DFT results

Task: estimate the r2SCAN+rVV10 result for the reaction Ru(chd)(cymene·H)* + H2 → RuH(chd)* + cymene·H2 (with further changes of bonds) on amorphous WO3 with 4.1 OH per nm² (a model of tungsten's native oxide), carrying the product of O-H* + Ru(cymene)(chd) → O-Ru(chd)(cymene·H)* (supercell area of 1.46 nm²) (remark: one patch of a glass that a learned potential made; other bonds change too).
Answer: d(Ru–H) of the new bond in the product 1.76 Å

Q: What does r2SCAN+rVV10 give for the reaction Ru(acac)(CO)2* + H2 → RuH(CO)2* + Hacac on amorphous Al2O3 with 7.2 OH per nm², carrying the product of O-H* + Ru(acac)2(CO)2 → O-Ru(acac)(CO)2* + Hacac (2.22 nm² cell) (remark: one patch of a glass that a learned potential made; the slab has a lower form)?
A: The d(Ru–H) of the new bond in the product is 1.57 Å.

Q: What does r2SCAN+rVV10 give for the reaction Ru(acac)(CO)2* + H2 → RuH(CO)2* + Hacac on Cu2O(100) with 5.6 bridging OH per nm² (a model of copper's native oxide), carrying the product of O-H* + Ru(acac)2(CO)2 → O-Ru(acac)(CO)2* + Hacac (supercell area of 1.43 nm²) (remark: the precursor's own reaction is doubtful; the reference surface relaxed to a lower form; the surface rearranged as it relaxed)?
A: The d(Ru–H) of the new bond in the product is 1.58 Å.

Task: estimate the r2SCAN+rVV10 result for the reaction Ru(chd)(CO)2* + H2 → Ru(chd)(CO)(H2)* + CO on β-Si3N4(0001) with 6.0 OH and 6.0 NH per nm², carrying the product of Ru(chd)(CO)3 → Ru(chd)(CO)2* + CO (1.50 nm² cell) (remark: the reference surface relaxed to a lower form; the slab has a lower form).
Answer: d(Ru–H) of the new bond in the product 1.71 Å

Task: estimate the r2SCAN+rVV10 result for the reaction Ru(CO)3(dmbd·H)* + H2 → Ru(CO)2(dmbd·H)(H2)* + CO on TiN(111), with a full layer of O in the places of the next N, and H on one O in three, carrying the product of O-H* + Ru(dmbd)(CO)3 → O-Ru(CO)3(dmbd·H)* (supercell area of 0.93 nm²).
Answer: d(Ru–H) of the new bond in the product 2.00 Å